crystal & symmetry & system & method & electron affinity χ [eV] \\
\hline
CsAuSe2S & C2/c & (001) surface, 14.1 Å film & optB88-vdW & 3.40 \\